Simulation summary

We ran GW (G0W0 from r²SCAN) on PtZnF6 [R-3] and found that its theoretical band gap is 5.71 eV.

When SnTeSe4 [C2/m] is calculated with hybrid DFT (HSE06), the theoretical band gap is 0.48 eV.

When K2Sr2PuO6 [C2/m] is calculated with hybrid DFT (HSE06), the theoretical band gap is 2.67 eV.

When Ag5BS4 [Pmmn] is calculated with hybrid DFT (HSE06), the theoretical band gap is 0.43 eV.

We ran hybrid DFT (HSE06) on ULuF6 [Fm-3m] and found that its theoretical band gap is 2.19 eV.

We ran hybrid DFT (HSE06) on Sc3O2N [Immm] and found that its theoretical band gap is 0.00 eV.

We ran DFT (r2SCAN) on Al2Ga9Mg [P4/mmm] and found that its theoretical band gap is 0.00 eV.

We ran DFT (r2SCAN) on EuTiSiO5 [C2/c] and found that its theoretical band gap is 0.11 eV.